Calculated properties

Formula, System, Method, Transition-state Bader charge of the reacting C atom [e], Transition-state Bader charge of the reacting H atom [e], Transition-state Bader charge of the reacting N atom [e]
"θ-TaN(0001), with a full layer of NH in the places of the next N", "reaction N-Ta(NMe2)4* + N → N-Ta(NMe2)3(NMeCH2)* + NH (hydrogen abstraction by a radical; following N-H* + Ta(NMe2)5 → N-Ta(NMe2)4* + HNMe2; the grafted Ta is bonded to one N of the surface), 0.89 nm² cell", r2SCAN+rVV10, 0.32, 0.27, -0.32